At the r2SCAN ΔSCF on r2SCAN+rVV10 geometries level, a surface Hf atom (bonded to 5 O, and to F of the adsorbate; 1.2 Å below the adsorbate-free surface's top heavy atom) beside reacted ClF3 (split into ClF (on O) and 2 × F (on Hf)) on clean (-111)-oriented monoclinic HfO2 surface (surface coverage 0.76 nm⁻²) (remark: its lab check passed, but had no case like this; its calibration, in a metal, may not carry over; other products may be lower; less sure for a transition metal in a compound) shows a core-level Hf 4f7/2 binding energy (from the vacuum level of the adsorbate-free surface, calibrated to one measured line) of 21.92 eV.

According to PBEsol ΔSCF on r2SCAN+rVV10 geometries, a Hf atom (in C7H12HfNS; bonded to N, 5 C and S, and to O of the surface) of the adsorbed product of the step O-Hf(C5H5)(NMe2)2* + H2S → O-Hf(C5H5)(NMe2)(SH)* + HNMe2 (earlier: HfCp(NMe2)3 binds at O-H and loses NMe2 as HNMe2) on α-cristobalite SiO2 (101) with silanol number αOH = 4.9 nm⁻² (single silanols) (surface coverage 0.61 nm⁻²) (remark: its lab check passed, but had no case like this; its calibration, in a metal, may not carry over; the product may have lower forms; less sure for a transition metal in a compound) has a core-level Hf 4f7/2 binding energy (from the vacuum level of the adsorbate-free surface, calibrated to one measured line) of 21.37 eV.

According to HSE06 ΔSCF on r2SCAN+rVV10 geometries, a Hf atom (in C8H25HfN4; bonded to 4 N, and to O of the surface) of reacted Hf(NMe2)4 (turned into C8H25HfN4 (with H from the slab, on O)) on (0001) surface of β-Si3N4 with OH and NH coverages of 6.0 and 6.0 nm⁻² (surface coverage 0.67 nm⁻²) (remark: its lab check passed, but had no case like this; the surface is metastable, as it has a lower form; its calibration, in a metal, may not carry over; other products may be lower; less sure for a transition metal in a compound) has a core-level Hf 4f7/2 binding energy (from the vacuum level of the adsorbate-free surface, calibrated to one measured line) of 20.67 eV.

According to r2SCAN ΔSCF on r2SCAN+rVV10 geometries, a Hf atom (in Cl3Hf; bonded to 3 Cl, and to 2 O of the surface) of the adsorbed product of the step HfCl4 → HfCl3* + Cl* on pristine bixbyite-type In2O3(111) (surface coverage 0.56 nm⁻²) (remark: its lab check passed, but had no case like this; its calibration, in a metal, may not carry over; the product may have lower forms; less sure for a transition metal in a compound) has a core-level Hf 4f7/2 binding energy (from the vacuum level of the adsorbate-free surface, calibrated to one measured line) of 21.64 eV.